DFT-r2SCAN predicts that ThMo2Si2C in P4/mmm has a density of 8.51 g/cm^3, an energy above the convex hull of competing phases of -49 meV atom⁻¹, an E_coh per atom of 6.24 eV per atom and a density of states at the Fermi level of 0.41 per eV per atom.

r²SCAN+rVV10 predicts that H3AsO4 in P1 (without spin polarization) has an enthalpy of formation of -1.14 eV per atom. When H3AsO4 (phase not stated) is measured, the formation enthalpy is -900.4 kJ/mol (298 K).

r²SCAN+D4 predicts that (CNCl)2(C2Cl6) in C2/m has a magnetic moment per atom of 0.00 Bohr magnetons per atom.

r²SCAN+rVV10 predicts that La2SeF4 in R-3m has a magnetic moment per atom of 0.00 Bohr magnetons per atom.

PET-MAD corrected by r²SCAN, by classical dynamics predicts that AlPaO4 in I41/amd (temperature: 1200) has a mean linear thermal expansion coefficient from 300 to 1200 K by molecular dynamics with a DFT-corrected potential of 5.5 ppm/K.

DFT-r2SCAN gives pyrochlore Mn2Sb2O7 a maximum on-site magnetic moment of 4.28 μB, a net magnetization of 0.00 T and an energy change from FM to the most stable non-FM ordering of -13 meV per magnetic atom.

r²SCAN+U+V (U and V by linear response) predicts that Co2F3 in R-3c (element: Co) has a largest atomic magnetic moment from r²SCAN+U+V of 2.31 μB.

G0W0 from r²SCAN (with r²SCAN's spin-orbit coupling added) predicts that Cs2LiScI6 in Fm-3m has a calculated G0W0+SOC direct band gap of 4.18 eV and a calculated direct QP gap minus fundamental QP gap (G_0W_0, SOC included) of 0.00 eV.

LAK predicts that Na3AlP2 in Ibam has a density of 1.98 g/cm^3 and an energy above the convex hull of competing phases of -69 meV atom⁻¹. Measurements on Na3AlP2 (Ibam) find a density of 1.94 g/cm³ (orthorhombic, calculated from X-ray cell).

DFT-PBE predicts that Cs2Hg3Te2Se2 in Iba2 has a cell volume per atom of 38.1 Å^3/atom.

HSEsol gives Cs2AgBr4 in Cmmm (no spin) a calculated band gap of 0.27 eV.

spin-polarised G0W0 from HSE06 predicts that NiF3 in R-3 has an onset of empty d states above E_C in HSE06-based G0W0 of 0.00 eV.